According to HSE06@PBE, Ba1 K1 Nb1 O6 Zr1 (space group F-43m) (+1.6% biaxial (001) strain at constant perpendicular cell length) has a calculated smallest valence-to-conduction band gap at the same k-point of 4.118 eV.
According to r2SCAN, In3P2As (space group I-4m2) has a hole effective mass (harmonic mean over directions) of 0.120 m_0.
At the LDA level, Ga1 In3 Se2 Te2 (space group Cm) (uniaxial strain ε = -1% along [100]) shows an atomic volume of 30.2 A^3/atom.
At the PBE level, quartz (silica) (space group P3$_2$21) (ε = +3% along [0001], all other strain components zero) shows a strain energy of 2.775 meV atom⁻¹ and a uniaxial tensile stress (negative in compression) of 2.587 GPa.